{"compound": "gaseous Hf(OMe)3(OSiMe3)", "system": "name: trimethoxo(trimethylsiloxo)hafnium", "method": "ωB97M-V without VV10//ωB97X-D3(BJ)", "remark": "not checked against measurements", "mean static electronic polarizability [Å³]": 23.5}